DFT results

## clean (110) surface of molybdenum, Co atom (bonded to 5 C, and to 4 Mo of the surface) of intact adsorbed CoCp2, adsorption density 0.89 nm⁻²
r²SCAN on r²SCAN+rVV10 geometries results
remark: partly dissociated, with a bond stretched by over 18%
ground-state QTAIM charge of Co: 0.03 e
Bader charge of Co with the core hole (hole charge included): -0.01 e
Bader electrons gained by the adsorbate upon core-hole creation (overestimates the charge transfer): 0.93

## excess Co atom in non-crystalline ZrO2, in charge state +2, mean value across supercells
r2SCAN results
remark: a learned potential made the glass
atoms-in-molecules charge of Co in the pre-migration state: 1.34 e
M_tot (initial state of migration): 3 μ_B
first-neighbor distance of Co at the starting point of the migration path: 1.95 angstrom
strain energy of the amorphous host at the initial state of the hop: 1.89 eV

## one Co interstitial in carbon-doped oxide (SiCOH) with one in four bridges being CH2, in charge state +1, mean value across supercells
r2SCAN results
remark: the glass is a bond-switching model
atoms-in-molecules charge of Co in the pre-migration state: 0.80 e
M_tot (initial state of migration): 2 μ_B
first-neighbor distance of Co at the starting point of the migration path: 1.88 angstrom
strain energy of the amorphous host at the initial state of the hop: 0.56 eV